B3LYP-D4/C-PCM with 12 explicit outer waters run on aqueous [Ti(C2H5O2)(OH)3], trigonal bipyramidal, singlet, ligand bound by 1 alcohol O and 1 alcohol OH, protonated at coordinated alcohol O; ligand, in any protonation state: ethylene glycol finished: mean bond length from Ti to the ligand's alcohol O = 1.879 Å, mean bond length from Ti to the ligand's alcohol OH = 2.318 Å, mean bond length from Ti to hydroxide = 1.834 Å, number of hydrogen bonds donated to the outer waters = 4, number of hydrogen bonds accepted from the outer waters = 4
ωB97M-V//r²SCAN+rVV10 run on α-cristobalite SiO2(101) with 4.9 single silanols per nm², reaction O-WF5* + SiH4 → O-WHF4* + SiH3F (ligand swap with a co-reactant; following O-H* + WF6 → O-WF5* + HF; the grafted W is bonded to one O of the surface), 1.63 nm² cell (remark: not checked against measurements) finished: activation barrier (from the adsorbed state) = 1.08 eV, transition-state energy (relative to the separated reactants) = 0.79 eV, reverse barrier (from the adsorbed products) = 0.79 eV, overall barrier (largest rise from any state to a later one, desorption included) = 1.08 eV
B2GP-PLYP-D3(BJ)//ωB97X-D3(BJ) run on gas-phase electron-impact dissociative ionization e + RuClBr3 → RuBr3⁺ + Cl + 2e (remark: not checked against measurements; a ground state's spin is unsure) finished: thermochemical threshold energy at 0 K = 11.65 eV
ωB97M-V without VV10//ωB97X-D3(BJ) run on gaseous SnMe3(NHMe), name: trimethyl(methylamido)tin finished: dipole moment = 0.96 D
GGA-PBEsol run on CoSi2, close-packed A-step edge (square microfacet) on the (111) face, fluorite structure, unreconstructed, terrace ending in a whole Si-Co-Si layer, one layer high, from the vicinal (113) surface with terraces 5.4 Å wide, second lowest-energy edge termination in PBEsol at midway chemical potentials, whose least coordinated atom is Si with 5 neighbours, stoichiometric, for the Si atom with 9 neighbours within 2.76 Å finished: outward displacement from the bulk site (normal to the vicinal surface) = 0.03 Å, mean change in its bond lengths from the bulk = 0.1 %
B3LYP-D4/C-PCM with 12 explicit outer waters run on Cu(CHO2)(H2O)5⁺ (aq), octahedral, doublet, ligand bound by 1 carboxyl O; ligand, in any protonation state: formate finished: mean bond length from Cu to the ligand's carboxyl O = 2.008 Å, mean bond length from Cu to water = 2.188 Å, number of hydrogen bonds donated to the outer waters = 9, number of hydrogen bonds accepted from the outer waters = 6
scalar-relativistic ωB97M-V run on single gas-phase pair of neutral H and Se atoms, lowest-energy electronic solution found, vs. two non-interacting atoms (remark: not checked against measurements) finished: interaction energy (0.25 Å apart) = 439.2 eV, interaction energy (0.3 Å apart) = 288.0 eV, interaction energy (0.35 Å apart) = 199.3 eV, interaction energy (0.4 Å apart) = 143.9 eV, interaction energy (0.45 Å apart) = 107.1 eV, interaction energy (0.5 Å apart) = 81.13 eV
HSE06 on r²SCAN geometries run on amorphous multicomponent oxide with In, Ga and Zn cations in a mole ratio of 1:4:1, Zn atom (bonded to 4 O at 1.92 to 2.28 Å), undefected host, quenched structure no. 1 (remark: such values missed their lab check; a learned potential made the glass) finished: quadrupole coupling C_Q of ⁶⁷Zn = 33.9 MHz
ωB97M-V//ωB97X-D3(BJ) run on gas-phase dissociative electron attachment e⁻ + InMe2Br → InMe2 + Br⁻ (remark: not checked against measurements) finished: thermochemical threshold energy at 0 K = 0.53 eV
ωB97M-V//ωB97X-D3(BJ) run on F⁺ + As + 2e⁻ channel in the electron ionization of gas-phase AsF (remark: not checked against measurements) finished: thermochemical threshold energy at 0 K = 21.66 eV
ωB97M-V//ωB97X-D3(BJ) run on the gas-phase dissociative ionization e⁻ + InMe2(NH3) → InMe(NH3) + CH3⁺ + 2 e⁻ (remark: not checked against measurements) finished: thermochemical threshold energy at 0 K = 11.03 eV
rev-vdW-DF2 run on Al(C2H5)3* + Ti(CH3)Cl3* -> Al(C2H5)3Cl* + Ti(CH3)Cl2* on γ-TiAl(110) with Al termination (remark: this method puts whole depositions too far uphill) finished: reaction energy (each species adsorbed separately) = 0.50 eV
r²SCAN+rVV10 run on H-passivated Ge(110), reaction H* + H* → H2(g) (recombinative desorption) at two top atoms that surface each other across a trough (Ge-H and Sn-H), 1.36 nm² slab cell (remark: this method missed its lab check on barriers) finished: activation barrier = 1.37 eV, reverse barrier (from the adsorbed products) = 0.08 eV, overall barrier (largest rise from any state to a later one, desorption included) = 1.37 eV
rev-vdW-DF2//r²SCAN+rVV10 run on clean Ge(001)-2×1 whose outermost atomic layer is Si, reaction SiH2Cl2(g) → SiHCl2* + H* (dissociative adsorption) at the two atoms of one dimer (bare Si and bare Si), 2.56 nm² slab cell (remark: r2SCAN+rVV10 missed its lab check on barriers) finished: activation barrier (from the adsorbed state) = 0.22 eV, transition-state energy (relative to the separated reactants) = -0.13 eV, reverse barrier = 1.97 eV, overall barrier (largest rise from any state to a later one) = 0.22 eV
r²SCAN+rVV10//rev-vdW-DF2 run on Al(CH3)Cl2 on the (111) surface of rhodium (remark: the same calculation in rev-vdW-DF2 missed its lab check; the slab's lower magnetic state isn't used) finished: adsorption energy (negative if bound) = -2.44 eV, formation energy (against Al(s), CH4(g), HCl(g) and H2(g)) = -3.99 eV
LDA run on ZB Al0.67Sc0.33N:Be,O (8.33% of cations replaced by Be, 8.33% of anions by O), stress-free, Al28Sc16Be4N44O4 SQS supercell, one configuration (remark: the same calculation in HSE06 missed its lab check) finished: calculated band gap (counting any defect levels) = 2.64 eV
GGA-PBEsol run on TiN in Fm-3m, No. 225, close-packed A-type step (square microfacet) on the N-terminated (111) surface, unreconstructed single-layer step, vicinal (113) surface, terrace width 4.3 Å, second most stable edge termination in PBEsol at mid-range chemical potentials, lowest-coordinated atom Ti (CN 3), deficit of 1.3 N atoms per period relative to bulk and terraces (remark: the same calculation in r2SCAN+rVV10 missed its lab check; the unreconstructed terrace may be unstable against steps) finished: step formation energy per period (chemical potentials midway between the pure elements' limits) = -363 meV, step formation energy per length (chemical potentials midway between the pure elements' limits) = -121.8 meV/Å, step formation energy per period (Ti-rich, at pure Ti's chemical potential) = -2954 meV, step formation energy per period (N-rich, at pure N's chemical potential) = 2229 meV
r²SCAN run on H interstitial in amorphous In-Ga-Zn-O (In:Ga:Zn = 2:3:1), total charge +1, hydroxyl with metal–O distances 2.10 Å (Ga), 2.29 Å (In), 2.32 Å (Zn), H lying 1.82 Å from the nearest other O (remark: a learned potential made the glass; this method's wavenumbers just missed their lab check) finished: harmonic O-H stretch wavenumber = 3275 cm-1, O-H bond length = 0.989 Å, Bader charge of H = 0.62 e
r²SCAN+rVV10//rev-vdW-DF2 run on H2 on CH3/Ru(0001) at a precoverage of 6.9 CH3/nm², simulation cell of 1.02 nm² in the surface plane (remark: the same calculation in rev-vdW-DF2 missed its lab check on clean surfaces) finished: adsorption energy (negative if bound) = -0.53 eV
HSE06-D3(BJ)//r²SCAN+rVV10 run on adsorbate-free GaN(11-20), reaction Al (adatom) + Ga (top layer) → Al (top layer) + Ga (adatom) (an adatom's exchange into the top layer), 1.14 nm² slab cell (remark: not checked against measurements) finished: reaction energy = -1.68 eV
rev-vdW-DF2 run on reaction MoH2(cyclo[CCHCHCHCH])(Cp)* → MoH2(Cp)* + cyclo[CCHCHCHCH]* on Si-terminated Mo3Si(110) (remark: this method missed its lab check) finished: activation barrier from the adsorbed reactant = 0.80 eV
LAK with a full core hole on r²SCAN geometries run on amorphous form of InGaZnO4, O atom (of a hydroxyl; neighbours Ga at 1.96 Å (which has 5 O), Zn at 2.12 Å (4 O), In at 2.40 Å (5 O); H at 0.996 Å; 1.0 Å from the defect) at interstitial H (charge +1; as a hydroxyl; nearest metals Ga at 2.5 Å, Zn at 2.6 Å, Zn at 2.7 Å, In at 2.7 Å and Zn at 3.1 Å), smeared by 1 eV, energy axis anchored to the peak position measured for ZnO (remark: such values missed their lab check; a learned potential made the glass) finished: onset of the O K-edge absorption (where the cross-section reaches 0.25 Mb) = 533.26 eV, centroid of the O K-edge absorption (over 528 to 548 eV) = 539.56 eV, peak energy of the O K-edge absorption (1st of 3 peaks) = 536.7 eV, peak energy of the O K-edge absorption (2nd of 3 peaks) = 538.7 eV, peak energy of the O K-edge absorption (3rd of 3 peaks) = 543.8 eV
r²SCAN+rVV10 run on wurtzite-type AlN substituted with zinc on 18.8% of the cation sites and compensating nitrogen vacancies on 6.25% of the nitrogen sites, fully relaxed, one Al39Zn9N45 SQS, uniform switching through the layered hexagonal (P6_3/mmc) structure (remark: not checked against measurements) finished: switching barrier = 174.7 meV per formula unit, energy of the reversed state relative to the start, with the dopants left in place = 20.2 meV per formula unit
r²SCAN+rVV10 run on β-ZrF4(100) with one added ZrF4 unit, ligand transfer F* + HCl → Cl* + HF, which hands Cl to the added Zr atom (originally bonded to 6 F), lateral cell area of 1.54 nm² (remark: the saddle may be that of another motion) finished: Cl-Zr distance at the transition state (a bond that the reaction forms) = 2.64 Å, H-F distance at the transition state (a bond that the reaction forms) = 1.37 Å, H-Cl distance at the transition state (a bond that the reaction breaks) = 1.39 Å, F-Zr distance at the transition state (a bond that the reaction breaks) = 2.00 Å, lower bound on the transition state's imaginary frequency = 22 cm-1